DFT results

When Sn₅In₆Ni₆Co₃Rb₂ in R3m, #160 is calculated with r2SCAN+rVV10, the cell volume per atom is 22 A^3/atom.
We ran r²SCAN on Ti4GaGe in P-6 and found that its cell volume per atom is 16 A^3/atom.
When Au₅Os₉Hf₁₂ in Cmmm, #65 is calculated with r²SCAN, the D_calc is 17.63 g/cm^3, the energy relative to competing phases is 73 meV atom⁻¹, the cohesive energy (E_coh) is 7.05 eV/atom and the electronic DOS g(EF) is 0.33 per eV per atom.
We ran r2SCAN+rVV10 on the (118) surface of CdBe4Te5 in I-4m2 and found that its specific surface energy is 0.6 J/m^2.
We ran r2SCAN+rVV10 on a HfSe₂S(10-2) slab in P2₁/m, #11 and found that its specific surface energy is 0.3 J/m^2.
We ran r²SCAN on Pb₃InRh₂ in Fmm2, #42 and found that its shear elastic modulus is 36 GPa and its Young's modulus is 96 GPa.
When the (111) surface of Cu2Sb-type MnAlGe in P4/nmm (slab: large) is calculated with the study of adsorption in BEEF-vdW (on RPBE's structures), the σ_BEEF-vdW(ΔE_ads(H)) is 0.06 eV, the σ_BEEF-vdW(ΔE_ads(S)) is 0.14 eV and the BEEF-vdW ensemble uncertainty in the adsorption energy difference between H and S is 0.12 eV.
When the (011) surface of Cu2SnTe3 in Imm2 is calculated with r2SCAN+rVV10, the specific surface energy is 0.5 J/m^2.
When Sb₃SeBr₇ in P3m1, #156 is calculated with optB86b-vdW, the magnetization M is 0.0 Bohr magnetons per atom.
We ran the study of adsorption in the RPA (on RPBE's orbitals and r2SCAN's structures) on an In₂Ba₃O₆(001) slab in I4/mmm, #139 (sites: 1) and found that its adsorption energy of CO in the random phase approximation is 0.19 eV.
We ran r2SCAN+rVV10 on Nb₃ZnCuRb₆Te₁₂ in P-1, #2 and found that its shear elastic modulus is 6 GPa and its Young's modulus is 15 GPa.
When GeTa16Mo8Se47 in Cm is calculated with r²SCAN, the D_calc is 7.55 g/cm^3, the energy relative to competing phases is 23 meV atom⁻¹ and the cohesive energy (E_coh) is 4.94 eV/atom.
When BeCu₂SiSe₂S₂ in Pc, #7 is calculated with a search for surface states (r2SCAN), the theoretical in-gap extent of unoccupied surface states below the bulk CBM is 0.00 eV, the theoretical extent of occupied surface states into the band gap is 0.00 eV and the theoretical combined extension of occupied and unoccupied surface states into the gap is 0.00 eV.
When Al₂ReTi₃ in P-3m1, #164 is calculated with r²SCAN (remark: the magnetic order is undecided), the maximum local magnetic moment is 0.21 μB, the volume magnetization μ0M is 0.00 T, the Fermi-level spin polarization magnitude is 0.00 % and the energy of the lowest non-ferromagnetic order relative to the ferromagnetic state is -2 meV per magnetic atom.
When Be₂Au₄O₈H₃F₃ in P2₁/m, #11 is calculated with r2SCAN+rVV10, the magnetization M is 0.0 Bohr magnetons per atom.
We ran the study of a defect (r2SCAN, against HSE06's band edges, with one trapped carrier's self-interaction removed) on Al_Si in ordered SiTe₀.₂₅Se₁.₇₅ in P2, #3 and found that its ΔEf of the defect at midgap under optimal growth conditions for its formation is 0.07 eV.
When PbNi2SnO6 in R3 (ion: O, by: vacancy, directions: 3) is calculated with r2SCAN+U (on a learned potential's structures, which DFT didn't relax again where its forces were small, with any size correction from that potential's own relaxations) (remark: here with no correction for the supercell's size), the 3D percolation barrier for vacancy-mediated O migration is 1.08 eV.
When TiWO4 in P21/c is calculated with r²SCAN, the formation enthalpy is -2.7 eV/atom.
We ran r2SCAN+rVV10 on V₃Tl₂HS₆ in P6₃/mcm, #193 and found that its D_calc is 5.63 g/cm^3, its cohesive energy (E_coh) is 4.20 eV/atom and its electronic DOS g(EF) is 0.107 per eV per atom.
When Ge_As in Al₂LiAsS₂ in I-4m2, #119 is calculated with the study of a defect (r2SCAN+rVV10, along one configuration coordinate), the FWHM of the defect emission band at 300 K is 0.39 eV and the defect Huang-Rhys factor S is 9.5.
We ran r²SCAN on the (11-22) surface of FeNi5Ge3 in P63/mcm and found that its specific surface energy is 1.5 J/m^2.
We ran DD-r2SCANH with spin-orbit coupling on Ta₂Hg₂O₇ in Fd-3m, #227 and found that its theoretical electronic band gap is 2.3 eV. As measured, it has a band gap of 1.8 eV (n-type electrode).
When PdTa₆Po in Cmcm, #63 is calculated with r²SCAN, the formation enthalpy is -0.1 eV/atom.
When Sc6O5F8 in Cm is calculated with r2SCAN+rVV10, the D_calc is 2.71 g/cm^3, the energy relative to competing phases is 138 meV atom⁻¹ and the cohesive energy (E_coh) is 6.49 eV/atom.